Simulation summary

r²SCAN+rVV10 predicts that hexagonal RbPuTe₂ in P6₃/mmc, No. 194 has a shortest Pu–Te bond length of 3.16 Å and a shortest Rb–Te bond length of 3.64 Å.
r²SCAN gives rhombohedral Ba₃In₄O₉ in R32, No. 155 an incompressibility of 121 GPa.